Simulation summary

According to DFT-r2SCAN, W2MoSe9 (P-3m1) has a ΔHf of 0.18 eV/atom.
At the PET-OMAD-S+D3(BJ) (machine-learned potential) level, chalcopyrite BeSnAs2 (+0.5% uniaxial strain parallel to [110]) shows a lowest q = 0 optical phonon frequency ν_opt (minus sign if imaginary) of 69.75 cm^-1.